## trigonal CdHgSSe (space group #156)
PBEsol results
formation enthalpy: -0.37 eV per atom

## Pt3SSe5 (space group P3m1)
LDA results
remark: doubtful: it includes the strain energy of another functional's geometry
formation enthalpy: -0.41 eV per atom

## tetragonal perovskite SrSnO3
PBE+D3(BJ) results
remark: doubtful: it includes the strain energy of another functional's geometry
formation enthalpy: -2.32 eV per atom

## rock-salt AgBr
PBE+D3(BJ)+SOC results
formation enthalpy: -0.44 eV per atom
lab value: formation enthalpy -99.5 kJ/mol (298 K)

## tetragonal BScN2 (space group #115)
PBEsol results
formation enthalpy: -0.84 eV per atom

## monoclinic Fe2NiPdB4 (space group #6)
PBEsol results
formation enthalpy: -0.29 eV per atom

## orthorhombic Ti3NiPd2Ge3 (space group #38)
PBE results
formation enthalpy: -0.67 eV per atom

## hexagonal MoReS4 (space group #187)
r2SCAN results
remark: doubtful: it includes the strain energy of another functional's geometry
formation enthalpy: -0.65 eV per atom

## monoclinic Mo4SSe6Te (space group #6)
PBE+D3(BJ) results
formation enthalpy: -0.66 eV per atom

## hexagonal MgIr6Ga6 (space group #191)
LDA results
remark: doubtful: it includes the strain energy of another functional's geometry
formation enthalpy: -0.27 eV per atom

## monoclinic HfVO4 (space group #7)
PBEsol results
formation enthalpy: -3.01 eV per atom

## HfZrTa2S8 (space group P422)
PBEsol results
formation enthalpy: -1.01 eV per atom